{"formula": "HfTiWC", "sg": "P-6m2, #187", "xc": "LAK", "density of states within about 0.2 eV of the Fermi level [states/eV per atom]": 0.758}
{"formula": "TiZr2VSi4", "sg": "Pmm2, #25", "xc": "GGA-PBE", "density of states within about 0.2 eV of the Fermi level [states/eV per atom]": 0.571}